Simulation summary

Task: estimate the DFT (PBEsol) result for the Mn-Rh-In compound Mn₂RhIn [F4̄3m] (fixed Mn₂CoIn cell).
Answer: wavenumber of the lowest-lying optical phonon at the Brillouin zone centre (negative if imaginary) 180.1 cm-1

Task: estimate the HSE06+D3(BJ) result for InGa₅Se₅S [Cm].
Answer: wavenumber of the lowest-lying optical phonon at the Brillouin zone centre (negative if imaginary) 56.18 cm-1

Q: What does PET-OMat-S (machine-learned potential) give for NbVFe [Imma] (+1.2% biaxial strain in the (010) plane)?
A: The wavenumber of the lowest-lying optical phonon at the Brillouin zone centre (negative if imaginary) is 102.4 cm-1.

Task: estimate the PET-OMat-S (machine-learned potential) result for the Ti-Ta-Mo compound TiTa₄Mo [C2/m] ([100] axis strained uniaxially by +1.5%).
Answer: wavenumber of the lowest-lying optical phonon at the Brillouin zone centre (negative if imaginary) 95.38 cm-1

Task: estimate the r2SCAN meta-GGA result for ZrSc2Pt3Pd3In3 [Imm2] (+2% biaxial strain in the (100) plane, other dimensions held).
Answer: wavenumber of the lowest-lying optical phonon at the Brillouin zone centre (negative if imaginary) 28.36 cm-1

Task: estimate the DFT (PBEsol) result for ScAgO₂ (scandium silver oxide) [P6₃/mmc] (pressure: 12 GPa).
Answer: wavenumber of the lowest-lying optical phonon at the Brillouin zone centre (negative if imaginary) -26.89 cm-1

Task: estimate the PET-MAD-S 1.6 (machine-learned potential) result for chalcopyrite AgInTe₂ (pressure: 2 GPa).
Answer: wavenumber of the lowest-lying optical phonon at the Brillouin zone centre (negative if imaginary) 12.71 cm-1

Task: estimate the HSE06 hybrid DFT result for Sn₂PbSi (tin lead silicide) [P3m1] (pressure: 4.5 GPa).
Answer: wavenumber of the lowest-lying optical phonon at the Brillouin zone centre (negative if imaginary) 17.12 cm-1

Q: What does GAM give for HgZn₂Te₃ (mercury zinc telluride) [Imm2]?
A: The wavenumber of the lowest-lying optical phonon at the Brillouin zone centre (negative if imaginary) is 29.18 cm-1.

Q: What does DFT (PBEsol) give for MgCu₄P₂ (magnesium copper phosphide) [P4₂/mnm] (-1.6% equibiaxial strain in (001))?
A: The wavenumber of the lowest-lying optical phonon at the Brillouin zone centre (negative if imaginary) is 87.38 cm-1.

Task: estimate the HSE06 hybrid DFT result for InAl₃P₃As [P3m1].
Answer: wavenumber of the lowest-lying optical phonon at the Brillouin zone centre (negative if imaginary) 58.99 cm-1

Q: What does PET-MAD-S 1.6 (machine-learned potential) give for Pb₄SSe₂Te [P4/mmm] (+1% equibiaxial strain in (001))?
A: The wavenumber of the lowest-lying optical phonon at the Brillouin zone centre (negative if imaginary) is -79.32 cm-1.

Task: estimate the DFT (PBEsol) result for Sb2O3 [Fdd2].
Answer: wavenumber of the lowest-lying optical phonon at the Brillouin zone centre (negative if imaginary) 27.75 cm-1, ⟨ε∞⟩ 3.582 and n∞ (orientational average) 1.893
In experiments on Sb2O3 (valentinite), the refractive index is 2.35 (biaxial crystal).

Task: estimate the PET-OMat-S (machine-learned potential) result for Al₄N₃Sb [Pm].
Answer: wavenumber of the lowest-lying optical phonon at the Brillouin zone centre (negative if imaginary) 86.39 cm-1

Task: estimate the r2SCAN meta-GGA result for GeZr₃C₃Sn [Amm2].
Answer: wavenumber of the lowest-lying optical phonon at the Brillouin zone centre (negative if imaginary) 50.82 cm-1

Task: estimate the HSE06 hybrid DFT result for CdCN₂ [I4̄2d].
Answer: wavenumber of the lowest-lying optical phonon at the Brillouin zone centre (negative if imaginary) 32.98 cm-1

Q: What does HSE06 hybrid DFT give for LaAu₅F₈ (lanthanum gold fluoride) [I4̄m2] (fixed LaAg₅F₈ cell)?
A: The wavenumber of the lowest-lying optical phonon at the Brillouin zone centre (negative if imaginary) is -149.9 cm-1.

Task: estimate the r2SCAN meta-GGA result for NbIr [P2/m].
Answer: wavenumber of the lowest-lying optical phonon at the Brillouin zone centre (negative if imaginary) 77.82 cm-1

Q: What does r2SCAN meta-GGA give for Ag8CuNi [Cmmm] (+3% biaxial strain in the (001) plane)?
A: The wavenumber of the lowest-lying optical phonon at the Brillouin zone centre (negative if imaginary) is 51.20 cm-1.

Q: What does DFT (PBEsol) give for the Ru-Pt-Ni compound Ru₃Pt₂Ni [P4/mmm]?
A: The wavenumber of the lowest-lying optical phonon at the Brillouin zone centre (negative if imaginary) is 89.16 cm-1.

Q: What does HISS give for the Sr-Mg-Zn compound SrMgZn₂ [R3̄m]?
A: The wavenumber of the lowest-lying optical phonon at the Brillouin zone centre (negative if imaginary) is 71.86 cm-1.

Q: What does r2SCAN meta-GGA give for Sn4GeTe5 [I4]?
A: The wavenumber of the lowest-lying optical phonon at the Brillouin zone centre (negative if imaginary) is -32.72 cm-1.

Q: What does r2SCAN meta-GGA give for CaAuZn₂Si (calcium gold zinc silicide) [I4mm] ([100] axis strained uniaxially by -1.2%)?
A: The wavenumber of the lowest-lying optical phonon at the Brillouin zone centre (negative if imaginary) is 87.37 cm-1.

Task: estimate the SevenNet-l3i5+D3(BJ) (machine-learned potential) result for HfP₂O₆F₂ [P3̄m1].
Answer: wavenumber of the lowest-lying optical phonon at the Brillouin zone centre (negative if imaginary) 45.12 cm-1

Task: estimate the r2SCAN meta-GGA result for Mg₃S₂Se [Immm].
Answer: wavenumber of the lowest-lying optical phonon at the Brillouin zone centre (negative if imaginary) 125.9 cm-1, ⟨ε∞⟩ 5.178 and n∞ (orientational average) 2.276

Q: What does HISS give for HfZr2Rh [P4/mmm]?
A: The wavenumber of the lowest-lying optical phonon at the Brillouin zone centre (negative if imaginary) is 104.0 cm-1.

Task: estimate the r2SCAN meta-GGA result for Li₂GaBS₄ [I4̄] (fixed Li₂ScBS₄ cell).
Answer: wavenumber of the lowest-lying optical phonon at the Brillouin zone centre (negative if imaginary) 137.0 cm-1, ⟨ε∞⟩ 4.764, n∞ (orientational average) 2.183 and double refraction (ne − no) 0.115

Q: What does HSE06 hybrid DFT give for BeCdGe2As4 [I-4] (-1% uniaxial strain along [001])?
A: The wavenumber of the lowest-lying optical phonon at the Brillouin zone centre (negative if imaginary) is 72.38 cm-1.

Task: estimate the HSE06 hybrid DFT result for Pb2Cd2S3Te [Cm].
Answer: wavenumber of the lowest-lying optical phonon at the Brillouin zone centre (negative if imaginary) -34.93 cm-1

Task: estimate the r2SCAN meta-GGA result for TaNbAsBi [Pc].
Answer: wavenumber of the lowest-lying optical phonon at the Brillouin zone centre (negative if imaginary) 65.71 cm-1

Q: What does DFT (PBEsol) give for Li2ScTlS2Se2 [P1]?
A: The wavenumber of the lowest-lying optical phonon at the Brillouin zone centre (negative if imaginary) is 56.54 cm-1.

Q: What does r2SCAN meta-GGA give for the Mo-Ru-Ag-Al compound Mo₂Ru₄AgAl [R3̄m] ([0001] axis strained uniaxially by -2.4%)?
A: The wavenumber of the lowest-lying optical phonon at the Brillouin zone centre (negative if imaginary) is 121.2 cm-1.